First-principles data

| compound | space group | case | functional | remark | result | experiment |
|---|---|---|---|---|---|---|
| AlN(001) slab | Fm3̄m, no. 225 | d_slab = 6.1 Å | GGA-PBE | - | electron affinity (EA) 1.42 eV | AlN (P63mc): electron affinity = 1.9 eV |
| CuFeTi₂O₆ | R3, no. 146 | neutral vacant copper site, 40-atom supercell, referenced to the pure elements | r²SCAN | doubtful: it includes the strain energy of another functional's geometry | formation energy E_f 0.11 eV | - |
| ordered Hf₀.₅Ti₀.₅O₂ | Cm, no. 8 | niobium replacing titanium (6-fold site), dopant: Nb, 25% | GGA-PBEsol | - | unit-cell parameter a 12.74 Å; unit-cell edge length b 3.902 Å; lattice constant c 6.751 Å; doped-site bond distance d_avg, averaged over the 6 nearest neighbours 2.020 Å; change in cell volume per atom 1.779 % | - |
| LiNa2CuSe2 | P-6m2 | As substituting for Se (next to 3 Cu), 1 in 18 | GGA-PBEsol | - | unit-cell parameter a 4.135 Å; lattice constant c 7.987 Å; doped-site bond distance d_avg, averaged over the 3 nearest neighbours 2.337 Å; change in cell volume per atom 0.365 % | - |
| ordered In₀.₇₅Ga₀.₂₅N | P4̄3m, no. 215 | - | GGA-PBEsol | - | V/N 14.4 Å3/atom | - |
| Cd2MgZnTe4 | I-4 | - | GLLB-SC | - | harmonic mean of the directional hole effective masses 0.278 m_e | - |
| HfS3 | P21/m | sheet, 2 layers | PBE0@PBE | - | ionization potential (IP) 6.82 eV | - |
| Zr3Al | Pm-3m | (111) surface, 10.1 Å film | GGA-PBEsol | - | DOS within ~0.2 eV of EF 1.501 states/eV per atom | - |
| ordered InBr₀.₇₅Cl₀.₂₅ | Cm, no. 8 | - | revTPSS | - | me* 0.24 m_e | - |
| FeB-type TiSi(001) slab | - | d_slab = 12.3 Å | GGA-PBEsol | doubtful: it includes the strain energy of another functional's geometry | specific surface energy 2.71 J m⁻² | - |
| 2H-TaS₂ | P6₃/mmc, no. 194 | free-standing 2D crystal, 1 ML | SevenNet-0 (machine-learned potential) | doubtful: it includes the strain energy of another functional's geometry | enthalpy of formation -1.06 eV/atom | - |
| NbVW2S7Se | Pm | - | GFN1-xTB (tight binding) | - | V/N 16.4 Å3/atom | - |
| HfO₂ | P4₂/nmc, no. 137 | fluorine replacing oxygen, dopant: F, 25% | GGA-PBEsol | doubtful | total magnetization of the cell 0.000 Bohr magnetons; maximum spin magnetic moment on a single atom 0.000 Bohr magnetons | - |
| LaRu2Si2 | I4/mmm | As substituting for Si, 1 in 10 | r²SCAN | - | unit-cell parameter a 4.228 Å; lattice constant c 10.03 Å; doped-site bond distance d_avg, averaged over the 4 nearest neighbours 2.433 Å; change in cell volume per atom 0.399 % | - |
| VBC | P6̄m2, no. 187 | neutral interstitial boron, supercell of 36 atoms | LDA | - | DOS within ~0.4 eV of EF 0.547 states/eV per atom | - |
| TaMoS₂Se₂ | P6̄m2, no. 187 | bismuth replacing tantalum, 1 of 4 replaced | PBE+D3(BJ) | - | ΔE_sub 4.65 eV | - |